Simulation summary

According to r2SCAN+rVV10, SnReMoS6 in P3m1 has a density of states within about 0.2 eV of the Fermi level of 0.389 states/eV per atom, a spin polarisation near the Fermi level of 51.01 % and a largest spin moment on one atom of 0.780 μB.